First-principles data

gaseous Mo(CO)5(py), name: pentacarbonyl(pyridine)molybdenum
functional: ωB97X-D3(BJ)
min. Mo-C distance (centre to ligand): 1.979 angstrom
longest Mo–C distance from the central atom to a ligand: 2.049 angstrom
distance between Mo and N: 2.301 angstrom
smallest angle between two Mo–C bonds at the same Mo atom: 89 °
largest angle subtended at Mo by two C atoms: 178 °
narrowest C–Mo–N angle: 91 °